DFT results

We ran MACE-MPA-0 (machine-learned potential) on Ti2MoAl (space group P4/mmm, tetragonal) and found that its lowest optical phonon at the zone centre (negative if imaginary) is 146.0 cm⁻¹.
We ran PBEsol on AgTlSiSe4 (space group I-4, tetragonal) and found that its lowest optical phonon at the zone centre (negative if imaginary) is 43.62 cm⁻¹.
We ran PBEsol on NaSrSb (space group P6_3/mmc, hexagonal) and found that its lowest optical phonon at the zone centre (negative if imaginary) is 67.60 cm⁻¹.
We ran HSE06 on Ti5Pt4Au (space group P4/mmm, tetragonal) and found that its lowest optical phonon at the zone centre (negative if imaginary) is 44.16 cm⁻¹.
When Ta8Mo (space group I4/mmm, tetragonal) is calculated with EAM (force field), the lowest optical phonon at the zone centre (negative if imaginary) is 66.69 cm⁻¹.
When VFe2Ni5 (space group I4/mmm, tetragonal) is calculated with r2SCAN (remark: doubtful), the lowest optical phonon at the zone centre (negative if imaginary) is 122.2 cm⁻¹.
When EuPt (space group P6_3/mmc, hexagonal) is calculated with HSE06, the lowest optical phonon at the zone centre (negative if imaginary) is 71.59 cm⁻¹.
We ran PBEsol on Cs2TlRhCl6 (space group Fm-3m, cubic) and found that its lowest optical phonon at the zone centre (negative if imaginary) is 32.83 cm⁻¹, its mean electronic relative permittivity is 5.255, its long-wavelength refractive index (mean over directions) is 2.292 and its birefringence (extraordinary less ordinary index) is 0.000.
When Na2IrBr6 (space group Fm-3m, cubic) is calculated with PET-OMat-S (machine-learned potential), the lowest optical phonon at the zone centre (negative if imaginary) is -67.03 cm⁻¹.
We ran PET-OMat-S (machine-learned potential) on Sc2Se2Te (space group Immm) and found that its lowest optical phonon at the zone centre (negative if imaginary) is 40.09 cm⁻¹.
When Hf2Ni12Si7 (space group P-3) is calculated with MACE-MPA-0 (machine-learned potential), the lowest optical phonon at the zone centre (negative if imaginary) is -93.59 cm⁻¹.
When InCuTiCl6 (space group P312) is calculated with PBEsol, the lowest optical phonon at the zone centre (negative if imaginary) is 26.71 cm⁻¹.